Computed values

At the HSE06//r2SCAN+rVV10 level, the reaction H(surface) + HBr(g) → Br(surface) + H2(g) on Si(111) with top-site H termination (one H per top Si atom) and 2.6 Br per nm² substituted for H (cell area 1.15 nm²) (remark: r2SCAN+rVV10 missed its lab check on metals) shows an average reaction energy from zero to this coverage of -0.72 eV and a mean energy change of the reaction on going from 0.9 nm⁻² to this coverage of -0.72 eV.
At the RPBE//r2SCAN+rVV10 level, the reaction NH2(surface) + HF(g) → F(surface) + NH3(g) on rearranged form of amorphous Si3N4 with NH2 and NH, after replacing 0.9 NH2 per nm² by F (1.16 nm² cell) (remark: not checked against measurements; its edge-sharing tetrahedra may be unusually reactive; one patch of a glass that a learned potential made) shows an average reaction energy from zero to this coverage of -1.20 eV.
At the rev-vdW-DF2//r2SCAN+rVV10 level, the reaction N(g) → N(surface) on N/Al(111) with 1.2 N atoms nm⁻² adsorbed on the originally clean surface (cell area 0.83 nm²) (remark: r2SCAN+rVV10 missed its lab check; a rebuilt layer, which a real surface needn't reach) shows an average reaction energy from zero to this coverage of -6.40 eV.
According to (RPA+rSE)@PBEsol//r2SCAN+rVV10, the reaction HF(g) → HF(surface, split or whole) on hydroxylated α-quartz SiO2(0001) with 9.7 geminal silanols per nm², after adsorption of 5.6 HF per nm² (cell area 1.44 nm²) (remark: not checked against measurements) has an average reaction energy from zero to this coverage of -0.71 eV.
At the RPBE//r2SCAN+rVV10 level, the reaction 1/2 Cl2(g) → Cl(surface) on Cl/Cu(110) with 5.6 Cl atoms nm⁻² adsorbed on the originally clean surface (cell area 0.72 nm²) (remark: r2SCAN+rVV10 missed its lab check) shows an average reaction energy from zero to this coverage of -1.85 eV and a mean energy change of the reaction on going from 2.8 nm⁻² to this coverage of -1.86 eV.
At the rev-vdW-DF2//r2SCAN+rVV10 level, the reaction HCl(g) → HCl(surface, split or whole) on hydroxylated monoclinic HfO2(-111), with 2.3 terminal OH and 2.3 bridging OH per nm², after adsorbing 4.6 HCl per nm² (1.31 nm² cell) (remark: not checked against measurements) shows an average reaction energy from zero to this coverage of -1.42 eV and a mean energy change of the reaction on going from 3.1 nm⁻² to this coverage of -1.13 eV.
At the RPBE//r2SCAN+rVV10 level, the reaction HCl(g) → HCl(surface, split or whole) on AlN(10-10), with one NH2 on each top Al and one H on each top N, after adsorbing 4.3 HCl per nm² (cell area 0.93 nm²) (remark: not checked against measurements) shows an average reaction energy from zero to this coverage of -0.82 eV and a mean energy change of the reaction on going from 2.2 nm⁻² to this coverage of -0.56 eV.
According to HSE06//r2SCAN+rVV10, the reaction HF(g) → HF(surface, split or whole) on initially bare Si0.5Ge0.5(100), with buckled dimers (p(2×2)), after adsorbing 1.6 HF per nm² (cell area 1.23 nm²) (remark: r2SCAN+rVV10 missed its lab check on metals; one random arrangement of the alloy) has an average reaction energy from zero to this coverage of -2.48 eV and a mean energy change of the reaction on going from 0.8 nm⁻² to this coverage of -2.54 eV.